Calculated properties

compound & system & method & remark & result \\
\hline
ZnO (space group P63mc) doped with 2.6×10²¹ cm⁻³ S (6.25% of the O sublattice) & periodically repeated neutral impurity with 3m point symmetry, at the pure host's r2SCAN lattice constants & DFT (r2SCAN) & not checked against measurements & average bond length around S 2.199 angstrom; shortest S nearest-neighbor distance 2.188 angstrom; maximum nearest-neighbour distance of S 2.232 angstrom; magnitude of the S off-centring from the lattice site 0.08 angstrom; mean undoped-host bond length at the substitution site 1.973 angstrom \\
GaN (space group P63mc) doped with 2.7×10²¹ cm⁻³ S (6.25% of the N sublattice) & periodically repeated neutral impurity with 3m point symmetry, at the pure host's r2SCAN lattice constants & DFT (r2SCAN) & not checked against measurements & average bond length around S 2.248 angstrom; shortest S nearest-neighbor distance 2.245 angstrom; maximum nearest-neighbour distance of S 2.257 angstrom; magnitude of the S off-centring from the lattice site 0.01 angstrom; mean undoped-host bond length at the substitution site 1.948 angstrom \\
As-site-doped InAs (F-43m) with 2.8×10²⁰ S atoms per cm³ (1.56% of that sublattice) & uncharged dopants in a regular array, lattice held at its r2SCAN+rVV10 size and shape before doping, -43m symmetry at the dopant & DFT (r2SCAN) & not checked against measurements & average bond length around S 2.664 angstrom; magnitude of the S off-centring from the lattice site 0.00 angstrom; mean undoped-host bond length at the substitution site 2.634 angstrom \\